Simulation summary

With ωB97X-D3(BJ), we obtain for the reactant complex of the gas-phase reaction Hf(CH3O)(MeCp)2(CH3) + HOSiH2OSiH2OH → Hf(OSiH2OSiH2OH)(CH3O)(MeCp)(CH3) + MeCpH (singlet; path: direct proton transfer from the second OH; second reactant: a molecular model of a pair of neighbouring silanols; surface modeled: silica; MeCpH: 1-methylcyclopentadiene) a d(Hf–O) for the bond formed by the reaction of 3.95 Å, a Hf–O Mayer BO (bond made in the reaction) of 0.04, a d(H–C) for the bond formed by the reaction of 3.07 Å, a H–C Mayer BO (bond made in the reaction) of 0.00, a d(H–O) for the bond formed by the reaction of 3.15 Å and a H–O Mayer BO (bond made in the reaction) of 0.00.

Calculations on the intermediate in the aqueous cleavage of the Hf-O bond of HfF3-OSi(OH)3 (a cluster model of a silicate of Hf) by HF with H3O⁺ (3 further explicit waters, etchant at 1 mol/L, its parts already together, a path on which the metal first binds the new group; at this point: with the bond whole and a new group other than water on the metal) with B3LYP-D4/C-PCM yield a length of the Hf–O bond to the leaving group of 2.318 Å.

Calculations on the gas-phase reaction Hf(OH)I<sub>3</sub> + H<sub>2</sub>O → Hf(OH)<sub>2</sub>I<sub>2</sub> + HI with ωB97X-D3(BJ) yield an interatomic distance R(Hf-O) of the newly created bond in the first product of 1.89 Å, a Mayer bond index for the Hf-O bond formed in the first product of 1.12, a partial atomic charge (Hirshfeld) on Hf in product 1 of 0.66 e, a new H–I bond length in the second product of 1.61 Å and a MBO(H–I) for the new bond in the second product of 0.99.

With ωB97X-D3(BJ), we obtain for the pre-reaction complex of the gas-phase ligand exchange HfH<sub>2</sub>(CH<sub>3</sub>O)<sub>2</sub> + BH<sub>3</sub> → HfH<sub>3</sub>(CH<sub>3</sub>O) + BH<sub>2</sub>OCH<sub>3</sub> (singlet) a Hf–O distance (bond broken in the reaction) of 1.91 Å, a Hf-O MBO (bond broken on reaction) of 1.10, a B–H distance (bond broken in the reaction) of 1.26 Å, a B-H MBO (bond broken on reaction) of 0.67, a d(Hf–H) for the bond formed by the reaction of 2.11 Å and a Hf–H Mayer BO (bond made in the reaction) of 0.29.

With B3LYP-D4/C-PCM, we obtain for TS2 of aqueous HF etching of the Hf-O bond in Hf(OSiH<sub>3</sub>)<sub>2</sub>(OH)-OSiH<sub>3</sub>, a cluster model of a Hf silicate (3 further explicit waters, etchant at 1 mol/L, a path on which the metal first binds the new group; at this point: 3 H transfers) a length of the Hf–O bond to the leaving group of 2.130 Å and a magnitude of the imaginary frequency ν‡ of 431 1/cm.

With B3LYP-D4/C-PCM, we obtain for the third transition state in the aqueous cleavage of the Hf-O bond of Hf(OH)3-OTi(OH)3 (a cluster model of doped or mixed HfO2) by HF2⁻ (3 further explicit waters, etchant at 1 mol/L, a path on which the metal first binds the new group; at this point: 2 H transfers) a length of the Hf–O bond to the leaving group of 2.107 Å and a magnitude of the imaginary frequency ν‡ of 694 1/cm.